Computed values

At the PET-MAD-S 1.6 (machine-learned potential) level, As1 B1 Ga1 Sb1 (space group Pmm2, No. 25) shows a mean atomic volume of 20.4 Å³ per atom.

At the DFT (PBEsol) level, Cd2 S1 Se4 Te1 Zn4 (space group P1, No. 1) shows a mean atomic volume of 24.4 Å³ per atom.

According to r2SCAN-L, Ca4Cu (space group Pm-3m) has a mean atomic volume of 36.3 Å³ per atom.

According to vdW-DF2, C2 Ru4 S1 Se1 (space group P-6m2, No. 187) has a mean atomic volume of 14.3 Å³ per atom.

At the r2SCAN+D4 level, C3 In2 N6 (space group C2/m, No. 12) ([100] axis strained uniaxially by -3%) shows a mean atomic volume of 11.4 Å³ per atom.

According to r2SCAN+D4, As1 Cu3 S1 Se3 (space group R3m, No. 160) has a mean atomic volume of 20.3 Å³ per atom.

According to DFT (PBEsol), TiMo5 (space group Cmmm) has a mean atomic volume of 15.3 Å³ per atom.

According to DFT (PBEsol), BeCd2ZnS4 (space group R3m) (+2.4% uniaxial strain along [11-20]) has a mean atomic volume of 20.7 Å³ per atom.

According to HSE06 hybrid DFT, LuVN2 (space group P63/mmc) has a mean atomic volume of 10.5 Å³ per atom.

At the DFT-LDA level, K4 Sb2 Zn1 (space group R-3m, No. 166) shows a mean atomic volume of 38.3 Å³ per atom.

According to SevenNet-0 (machine-learned potential), Ag1 Ba1 Hf1 Na1 Se4 (space group I-4, No. 82) has a mean atomic volume of 29.8 Å³ per atom.

At the r2SCAN+rVV10 level, S1 Sn1 Te7 Zr3 (space group P3m1, No. 156) shows a mean atomic volume of 30.5 Å³ per atom.